Compound, Symmetry, System, Method, Remark, Core-level Zr 3d binding-energy shift (relative to the perfect crystal) [eV]
monoclinic ZrO2, P21/c, "Cl on O's site next to a vacancy of Zr, charge -3, on the O site with 3 Zr at 2.05 to 2.16 Å, atom: Zr with 6 O at 2.06 to 2.26 Å and 1 Cl at 2.59 Å, 2.6 Å from the defect", HSE06 ΔSCF on r2SCAN geometries, "such values missed their lab check, which had only other elements", -0.47